Computed values

| formula | space group | system | functional | remark | result |
|---|---|---|---|---|---|
| SrBi2Ni2O7 | C2 | - | r2SCAN | - | theoretical k-mesh bandgap (can be wider than the actual bandgap, values under 0.1 eV given as 0) 1.28 eV |
| NaVS₂ | C2/m, No. 12 | +3% biaxial strain parallel to (001) | r2SCAN | doubtful: the cells may be in different spin or electronic states, so their differences needn't come from the stated change | average DOS within approximately ±0.4 eV of the Fermi level 0.488 states/eV per atom; maximum spin magnetic moment on a single atom 1.785 μ_B |